{"compound": "Mo3Nb5", "space_group": "P4/mmm", "method": "r²SCAN", "formation energy [eV/atom]": -0.12}
{"compound": "SnRu5Hf4", "space_group": "P4/mmm", "system": "(1 1 0) surface, 9.1 Å thick", "method": "LDA", "remark": "doubtful", "density of states within about 0.2 eV of the Fermi level [states/eV per atom]": 0.630}
{"compound": "Pb2NaRbSb2", "space_group": "Cm", "method": "LDA", "volume [Å³/atom]": 33.5}
{"compound": "two-layer pseudowollastonite (CaSiO3)", "space_group": "C2/c", "system": "Bi(Si) (site 1 of 2), 1-in-6 replacement", "method": "r²SCAN", "net spin moment of the cell [μB]": 1, "largest spin moment on one atom [μB]": 0.383}
{"compound": "AlAu3Y4", "space_group": "Pmm2", "system": "Zn(Au) (site 1 of 3), 1-in-12 replacement", "method": "OFR2", "density of states within about 0.4 eV of the Fermi level [states/eV per atom]": 0.841}
{"compound": "TlYGeBr6", "space_group": "P312", "system": "(11-20) surface, 3.6 Å thick", "method": "PET-OMat-S (machine-learned potential)", "remark": "doubtful: the cell's symmetry or starting geometry may have kept it from a lower structure", "surface energy [J/m2]": 0.13}
{"compound": "Sc5AsTe5", "space_group": "C2/m", "method": "PET-OMat-S (machine-learned potential)", "bulk modulus [GPa]": 54}
{"compound": "Nb2Fe3Co", "space_group": "R-3m", "system": "Ni substituting for Fe, 1 in 12", "method": "HISS", "remark": "doubtful: the cell isn't fully relaxed", "density of states within about 0.4 eV of the Fermi level [states/eV per atom]": 0.443, "spin polarisation near the Fermi level [%]": 39.18, "net spin moment of the cell [μB]": 41.14, "largest spin moment on one atom [μB]": 3.438}